DFT results

Calculations on an O vacancy with added Cl near the interface of amorphous HfO2 on amorphous In2O3 (5.4 Å into the amorphous HfO2 from interface 1) with HISS (remark: one site in one model; shallow levels aren't counted) yield a stable charge state across the a-In2O3 band gap of 1 e.